First-principles data

rMS-RPBEl run on NbW in Cmme finished: DOS near EF (about ±0.2 eV) = 0.641 states/eV per atom, Fermi-surface average of vF = 6.100 10⁵ m/s, ΔE relative to Cmmm = 10.64 meV atom⁻¹